Simulation summary

crystal; symmetry; case; functional; remark; result
tetragonal LaVO4; I41/amd; -; DFT (PBEsol); -; "G_Hill 34.74 GPa; Hill Young's modulus EH 94.69 GPa; C11 197.6 GPa; C12 37.39 GPa; C13 76.77 GPa; C33 295.4 GPa"
Hf₄C₃N; P4/mmm; (110) surface plane, 6.9 Å thick film; hybrid DFT (HSE06); -; density of electronic states g(E) within roughly 0.2 eV on either side of the Fermi level 0.141 states/eV per atom
Ti₂InN MAX phase; -; (10-10) surface plane, 7.9 Å thick film; SevenNet-l3i5 (machine-learned potential); -; surface energy γ 1.49 J m-2
Cu₆BiO₈; Fm-3m; neutral Bi self-interstitial (Biᵢ), supercell size: 30 atoms; DFT (LDA); -; density of electronic states g(E) within roughly 0.4 eV on either side of the Fermi level 0.661 states/eV per atom
MgZnSe2; Pmc21; -; PET-MAD-S 1.6 (machine-learned potential); -; compression modulus 53 GPa
Hf₄W₂Al₅Sn; C2; middle pair; mBEEF; doubtful: it includes the strain energy of another functional's geometry; defect–defect interaction energy (negative if attractive) -0.064 eV
Chevrel-phase Mo₃Te₄; -; Mn dopant on a Mo site (Mn_Mo), 1 out of 12; vdW-DF2; doubtful: it includes the strain energy of another functional's geometry; substitutional energy 0.23 eV
CaScPt2Ga2; P-3m1; Nb substituting for Sc, 1 in 6; r²SCAN+SOC; doubtful: it includes the strain energy of another functional's geometry; substitutional energy 1.65 eV
Ca₄FeMn₂C₅; C2/m; -; PET-OMat-S (machine-learned potential); -; volume per atom 16.5 Å³ per atom
SrAsH; P21/m; (110) surface, 6.3 Å film; hybrid DFT (HSE06); -; "z_max − z_min of the slab's atomic positions 5.571 Å; minimum interatomic distance 1.536 Å"
AlSiO₃; -; (10-10) thin film, approximately 8 Å thick, indexed in the ordered unit cell, with S on the outermost O sites; hybrid DFT (HSE06); -; computed VBM–CBM gap 4.13 eV
Ti₅Nb₃C₂N₆; Pm; Sn dopant on a Nb site (Sn_Nb) (next to 1 C and 5 N), 1 out of 6; DFT (r2SCAN); -; substitutional energy 5.50 eV
MgY₃Ag₄; P4/mmm; Sc dopant on an Y site (Sc_Y) (site 3 of 3), 1 out of 12; r²SCAN+SOC; -; density of electronic states g(E) within roughly 0.4 eV on either side of the Fermi level 0.674 states/eV per atom
SrMgH₄; Cmc2₁; Sc dopant on a Sr site (Sc_Sr), 1 out of 8; DFT (PBEsol); doubtful: the result may have an error that comes from the set-up or the analysis; average distance from the dopant site to its 10 nearest neighbors 2.306 Å
Mn₅Ir; P-62m; (10-10) surface plane, 3.8 Å thick film; MACE-MPA-0 (machine-learned potential); doubtful; surface energy γ 2.16 J m-2
Ag₅InSn; P4/mmm; Ga dopant on a Sn site (Ga_Sn), 1 out of 4; r²SCAN+D3(BJ)-ATM; doubtful; substitutional energy 0.10 eV